DFT results

compound  space group  method  remark  result
intermetallic InGaBi  P21/m  r2SCAN+rVV10  -  volume-normalised absorption cross-section of a small spherical particle in water over 400–700 nm 5.7 μm²/μm³; volume-normalised absorption cross-section of a small spherical particle in water over 700–1350 nm 1.7 μm²/μm³
K3Ti2Br9 (potassium titanium bromide)  P21  HSE06  -  calculated min. direct gap 2.57 eV
KYPdCl6  P312  r2SCAN+rVV10  -  effective mass of holes in the a–b plane 15 m_e
intermetallic EuAu2  Imma  r²SCAN  metallic, and in good metals electrons carry most of the heat  Pugh's ratio B/G 3.30; v_l 2.78 km s⁻¹; shear wave velocity 1.29 km s⁻¹; Debye sound velocity v_D 1.45 km s⁻¹; Debye temperature 151 K; minimal lattice thermal conductivity (k_min) 0.36 W m-1 K-1
ZrAuIn  P63/mmc  r²SCAN  -  volume 20.1 Å^3/atom
intermetallic BaPdIn  C2/m  r²SCAN  -  resistivity–mean free path product along the worst axis 59.5 ×10⁻¹⁶ Ω m²
intermetallic CaMg3Au  P21/m  r²SCAN  -  average Ca Bader charge 1.35 e; average Mg Bader charge 0.60 e; average Au Bader charge -3.14 e
Li2CuAt3  Cc  r2SCAN+rVV10  -  mean atoms-in-molecules (AIM) basin volume for Li 4.2 Å³; mean atoms-in-molecules (AIM) basin volume for Cu 18.4 Å³; mean atoms-in-molecules (AIM) basin volume for At 57.5 Å³
intermetallic Ba4In3Sn  Pmm2  r²SCAN  -  total magnetic moment per atom 0.08 μ_B/atom
intermetallic CaIrIn4  Cmcm  r²SCAN  -  resistivity–mean free path product along the worst axis 23.0 ×10⁻¹⁶ Ω m²
UCl3·7H2O  P-1  r2SCAN+rVV10 shifted to the HSE06 gap  -  refractive index in the long-wavelength limit 1.62; ion-clamped dielectric constant 2.63; refractive index n (λ = 589 nm) 1.65; birefringence in the long-wavelength limit 0.044; refractive-index anisotropy at 589 nm 0.054; constringence 29
C8H18Cu3N12O6S2  P-1  r2SCAN+rVV10  -  T_MFA 46 K; Weiss constant θ 46 K; energy span of the magnon dispersion 47 meV
intermetallic La2Zn4InAl3  P-4m2  r²SCAN  -  resistivity–mean free path product along the worst axis 25.2 ×10⁻¹⁶ Ω m²
LaSiP  Cmcm  r²SCAN  -  volume-normalised absorption cross-section of a small spherical particle in water over 400–700 nm 14 μm²/μm³; volume-normalised absorption cross-section of a small spherical particle in water over 700–1350 nm 8.2 μm²/μm³
Y3Ni2Ge3  Cmcm  r²SCAN  -  4d orbital population per Y atom (occupied states) 2.1; yttrium 4d band centre (filled states only, Fermi level at zero) -2.53 eV; 3d orbital population per Ni atom (occupied states) 8.9; nickel 3d band centre (filled states only, Fermi level at zero) -1.97 eV; 4s orbital population per Ge atom (occupied states) 1.4; germanium 4s band centre (filled states only, Fermi level at zero) -8.89 eV
intermetallic PtZnGa2  Cmcm  r²SCAN  -  calculated VBM–CBM gap 0.00 eV